Computed values

the gas-phase oxidative addition Ru(C2H5)Cp(CO) + H2 → RuH2(C2H5)Cp(CO) was studied in ωB97M-V//ωB97X-D3(BJ), where its Eckart tunneling factor at the highest transition state (100 °C) equals 1, its Eckart tunneling factor at the highest transition state (200 °C) equals 1, its Eckart tunneling factor at the highest transition state (300 °C) equals 1 and its Eckart tunneling factor at the highest transition state (400 °C) equals 1.
Within ωB97M-V//ωB97X-D3(BJ), the gas-phase protolysis Ir(C2H4)2Cp + N2H4 → Ir(NH2NH)(C2H4)2 + CpH is found to have a Eckart tunneling factor at the highest transition state (100 °C) of 1.2, a Eckart tunneling factor at the highest transition state (200 °C) of 1.1, a Eckart tunneling factor at the highest transition state (300 °C) of 1.1 and a Eckart tunneling factor at the highest transition state (400 °C) of 1.1.
the silyl-transfer reaction GaF<sub>3</sub> + SiH<sub>4</sub> → Ga(SiH<sub>3</sub>)F<sub>2</sub> + HF in the gas phase was studied in ωB97M-V//ωB97X-D3(BJ), where its Eckart tunneling factor at the highest transition state (100 °C) equals 2.9, its Eckart tunneling factor at the highest transition state (200 °C) equals 1.9, its Eckart tunneling factor at the highest transition state (300 °C) equals 1.5 and its Eckart tunneling factor at the highest transition state (400 °C) equals 1.3.
the gas-phase protolysis Ir(C2H4)2Cp + CH3OH → Ir(C2H4)2(CH3O) + CpH was studied in ωB97M-V//ωB97X-D3(BJ), where its Eckart tunneling factor at the highest transition state (100 °C) equals 1, its Eckart tunneling factor at the highest transition state (200 °C) equals 1, its Eckart tunneling factor at the highest transition state (300 °C) equals 1 and its Eckart tunneling factor at the highest transition state (400 °C) equals 1.
the gas-phase ligand exchange via proton transfer Zn(C₂H₅)₂ + (CH₃)₂NNH₂ → Zn(CH₃N(CH₃)NH)(C₂H₅) + C₂H₆ was studied in ωB97M-V//ωB97X-D3(BJ), where its Eckart tunneling factor at the highest transition state (100 °C) equals 7.7, its Eckart tunneling factor at the highest transition state (200 °C) equals 3, its Eckart tunneling factor at the highest transition state (300 °C) equals 2.1 and its Eckart tunneling factor at the highest transition state (400 °C) equals 1.7.
Within ωB97M-V//ωB97X-D3(BJ), the gas-phase reaction SiCl(CH3)3 + HOSiH2OSiH2OH → Si(CH3)3(OSiH2OSiH2OH) + HCl (second reactant: a molecular model of a pair of neighbouring silanols; surface modeled: silica) is found to have a Eckart tunneling factor at the highest transition state (100 °C) of 1, a Eckart tunneling factor at the highest transition state (200 °C) of 1, a Eckart tunneling factor at the highest transition state (300 °C) of 1 and a Eckart tunneling factor at the highest transition state (400 °C) of 1.
the gas-phase ligand exchange Ni(CH2CHCH2)2 + Zn(C2H5)2 → Ni(CH2CHCH2)(C2H5) + Zn(CH2CHCH2)(C2H5) was studied in ωB97M-V//ωB97X-D3(BJ), where its Eckart tunneling factor at the highest transition state (100 °C) equals 1, its Eckart tunneling factor at the highest transition state (200 °C) equals 1, its Eckart tunneling factor at the highest transition state (300 °C) equals 1 and its Eckart tunneling factor at the highest transition state (400 °C) equals 1.
the gas-phase silylation MoH2Cp2 + SiH4 → MoH(SiH3)Cp2 + H2 was studied in ωB97M-V//ωB97X-D3(BJ), where its Eckart tunneling factor at the highest transition state (100 °C) equals 2.2, its Eckart tunneling factor at the highest transition state (200 °C) equals 1.6, its Eckart tunneling factor at the highest transition state (300 °C) equals 1.4 and its Eckart tunneling factor at the highest transition state (400 °C) equals 1.2.